Computed values

formula  space group  case  method  remark  result
amorphous InGaZnO4 with 6.9 OH per nm²  -  band of the O-H stretch of hydrogen-bonded OH bonded to Ga and In (the lower in wavenumber of 2 such; one mode per cell) at the reacting site before the step O-SiH2(NEt2)* + H2O → O-SiH2(OH)* + HNEt2 (earlier: SiH2(NEt2)2 binds at O-H and loses NEt2 as HNEt2), 1.2 nm² cell  DFT (PBEsol)  not checked against measurements; one small patch, and a learned potential made the glass; rough, from few k-points  infrared intensity (per cell, summed over both in-plane directions) 1000 km/mol
quartz (silica)  P3_221  Sn replacing Si complexed with an O interstitial, lowest-energy configuration for each charge state  hybrid DFT (HSE06)  not checked against measurements  lowest principal value of the elastic dipole (positive if it expands the crystal) (charge 0) 0.6 eV; middle principal value of the elastic dipole (positive if it expands the crystal) (charge 0) 5.8 eV; highest principal value of the elastic dipole (positive if it expands the crystal) (charge 0) 9.3 eV
BiSbTe3  P2/m  interstitial Si, an ordered alloy, in the growth that favours it most, with chemical potentials relative to the elements of -0.1 eV for Si  r2SCAN+rVV10 with HSE06 band edges + a hydrogenic model with r2SCAN's band mass  an unsure finite-size correction; a lower state may be missing; not checked against measurements  formation energy with Fermi level at valence band top (charge 0) 2.41 eV
2H-molybdenum disulphide  P6_3/mmc  Nb replacing Mo, 2H polytype, at the measured lattice, charge -1, atom: Mo with 6 S at 2.40 to 2.41 Å, 3.2 Å from the defect  DFT (r2SCAN)  -  Bader charge of Mo (ground state) 1.22 e; change in the Bader charge of Mo (from the perfect crystal) -0.02 e
amorphous Ga-Zn oxide (Ga:Zn = 1:5)  -  O atom (bonded to 1 Ga and 3 Zn; 3.58 Å from the defect) at interstitial H (charge -1; as H on metal; nearest metals Zn at 1.6 Å, Zn at 1.8 Å, Zn at 3.0 Å, Zn at 3.0 Å and Zn at 3.2 Å)  DFT (r2SCAN)  such values missed their lab check; a learned potential made the glass; usually not the lowest form at this charge  quadrupole coupling C_Q of ¹⁷O 2.82 MHz; field-gradient asymmetry η 0.48
bare tetragonal SrTiO3(001), TiO2-ended, after 7.4 O per nm² were each replaced by 2 Cl  -  1.21 nm² slab cell  r2SCAN+rVV10  a rebuilt layer, which a real surface needn't reach; from a provisional projection  mean Cl-Sr ICOHP (added Cl bonded to 1 Sr and 1 Ti) -0.79 eV; mean Cl-Sr bond order ICOBI (added Cl bonded to 1 Sr and 1 Ti) 0.10; mean Cl-Ti ICOHP (added Cl bonded to 1 Sr and 1 Ti) -3.80 eV; mean Cl-Ti bond order ICOBI (added Cl bonded to 1 Sr and 1 Ti) 0.73
pristine Ru(10-10)  -  ordered monolayer of the carboxylic acid C5H10O2 (R-COOH → RCOO* + ½ H2, R = butyl)  r2SCAN+rVV10 on rev-vdW-DF2 geometries  this kind of calculation missed its lab check  packing density with the lowest energy per molecule (out of 3.49 and 4.36) 4.36 molecules/nm²
beta-gallium(III) oxide  C2/m  N replacing O complexed with S replacing O, C1-symmetric defect at the 3-fold O site, q = +3  PBEsol at r2SCAN's lattice  -  bond length N-S (at the defect, 80-site cell, one k-point) 1.632 Å
dissociation of adsorbed Ni(CH2CHCH2)2 into adsorbed Ni(CH2CHCH2)(CH2CHCH) and H on CH3-precovered Ni/Si-terminated NiSi(111) (5.2 CH3/nm²)  -  slab cell with a surface area of 1.16 nm²  harmonic transition-state theory on rev-vdW-DF2  this method missed its lab check on clean surfaces' barriers; the surface itself rearranges; the layer rearranges into a higher form than its reference, and a lower one may exist; may be too fast, as any rise to the separated fragments isn't counted  log10 of the forward rate constant in s⁻¹ (200 °C) -4.0; log10 of the forward rate constant in s⁻¹ (300 °C) -1.7; log10 of the forward rate constant in s⁻¹ (400 °C) 0.0; log10 of the reaction probability per collision from the gas (300 °C, if the layer doesn't block it) -14.4
diamond(110) that is otherwise H-covered  -  reaction BH2* → BH* + H* (decomposition of an adsorbed fragment; the group's H moves to a surface C atom that is bonded to its site) at two bonded surface atoms (C-BH2 and bare C), A_cell = 1.07 nm²  rev-vdW-DF2//r2SCAN+rVV10  r2SCAN+rVV10 missed its lab check on barriers; other bonds change too; the surface rearranged as it relaxed  activation barrier 1.17 eV; reverse barrier 0.98 eV
a-In–Ga–Zn–O with cation ratio In:Ga:Zn = 3:1:1  -  O atom (neighbours Ga at 1.83 Å (which has 4 O), Zn at 1.96 Å (3 O), In at 2.09 Å (5 O); 2.73 Å from the defect) at interstitial H (charge -1; as H on metal; nearest metals Zn at 1.6 Å, In at 1.9 Å, In at 3.0 Å, In at 3.4 Å and In at 3.5 Å)  DFT (r2SCAN)  such values missed their lab check; a learned potential made the glass; usually not the lowest form at this charge; the sign means little, as η is near 1  quadrupole coupling C_Q of ¹⁷O 4.35 MHz; field-gradient asymmetry η 0.88
a-In–Ga–Zn–O with cation ratio In:Ga:Zn = 1:1:4  -  Zn atom (neighbours O at 1.97, 2.00 and 2.00 Å; H at 1.67 Å; nearest metal Zn at 3.02 Å; 1.67 Å from the defect) at an O vacancy holding two H (charge 0; as two H on metals; the missing O was bonded to 2 In and 2 Zn; nearest metals In at 2.0 Å, Zn at 2.1 Å, Zn at 2.2 Å, In at 2.9 Å and Ga at 3.1 Å)  HSE06 on r2SCAN geometries  such values missed their lab check; a learned potential made the glass  quadrupole coupling C_Q of ⁶⁷Zn 16.7 MHz; field-gradient asymmetry η 0.88
bare IrO2(110)  -  etch step SF6(g) → 3 F (each on 1 Ir) + SF3 (on 1 O) (SF6 breaking its S-F bond), 1.20 nm² cell  r2SCAN+rVV10  a structure isn't fully relaxed  F-S distance at the transition state (a bond that the reaction breaks) 1.75 Å; lower bound on the transition state's imaginary frequency 413 cm-1
water-induced Sc–N bond scission in aqueous ScCl2(H2O)-NHSc(OH)2(H2O) (a molecular model of ScN)  -  hydrolysis in pure H₂O, 3 explicit waters in addition to the reactants  PBE0-D3(BJ)/SMD//B3LYP-D4  this method missed its lab check; includes the metal's uptake of water; the metal may hold too few waters; forms with a further bridge, which can be much lower, were left out  Gibbs energy of the reactant complex relative to the separated reactants (25 °C) -80.8 kJ/mol; Gibbs energy of the transition state relative to the separated reactants (Sc-N breaks and H transfer, 25 °C) -22.2 kJ/mol; Gibbs energy of the product complex relative to the separated reactants (25 °C) -137.5 kJ/mol
HCOOH* → COOH* + H* on Mo(110) already carrying 1.7 × 10¹⁴ C6H6/cm²  -  slab cell with a surface area of 1.75 nm²  RPBE//rev-vdW-DF2  the barrier may be too high, as the path starts above the reactants' lowest state; any barrier to entering the layer is left out  energy of the transition state relative to the gas-phase reactant -0.36 eV
polar orthorhombic (Pca21) HfO2 with La on 6.25% of the cation sites and compensating vacancies on 1.56% of the O sites, with the dopants filling adjacent cation planes in turn, normal to the polar phase's c axis  -  stress-free, Hf30La2O63 cell, single domain, axis 1 the long one and 3 along the polarization as counted from fluorite  DFT (PBEsol)  not checked against measurements  elastic constant C44 84 GPa; elastic constant C55 83 GPa; elastic constant C66 117 GPa